Simulation summary

According to ωB97X-D3(BJ), the transition state of the gas-phase oxidative addition Pt(CH3)2(cod) + HBr → PtH(CH3)2(cod)Br (singlet path; cod: 1,5-cyclooctadiene) has a bond-breaking Br···H distance of 1.77 angstrom, a Mayer bond order of the breaking Br–H bond of 0.43, a r(Pt–Br) for the bond being formed of 2.75 angstrom, a Mayer bond index for the forming Pt-Br bond of 0.35, a r(Pt–H) for the bond being formed of 1.66 angstrom and a Mayer bond index for the forming Pt-H bond of 0.46.